DFT results

compound	case	method	remark	relaxed depth d of the Xe that remains, measured down from the host's highest atom [angstrom]	distance from the Xe that stays to the nearest O atom (after relaxing) [Å]	number of the slab's bonds left broken between the atoms that remain, after relaxing
amorphous SiO2 (1.4 free OH nm⁻²)	one impact of a neutral 25 eV Xe atom, incidence along the surface normal, lateral distance 0.34 Å to the O atom 0.6 Å below the top and 1.46 Å to the Si atom 1.2 Å below the top, slab temperature 0 K	r²SCAN molecular dynamics	not checked against measurements; a longer run might end differently; one trajectory, not a mean; a learned potential made the glass	0.5	3.78	0.00